Formula & Symmetry & Theory & Remark & Result \\
\hline
Ta₂Rh₃Ge & #194 & r²SCAN & the magnetic order is undecided & maximum on-site magnetic moment 0.27 μ_B; saturation magnetisation μ_0M_s 0.00 T; absolute spin polarisation at the Fermi level 0.00 %; energy of the lowest non-ferromagnetic order relative to the ferromagnetic state -1 meV per magnetic atom \\
Hf₃NbC₂N₂ & #166 & r²SCAN & - & heat of formation -1.44 eV per atom \\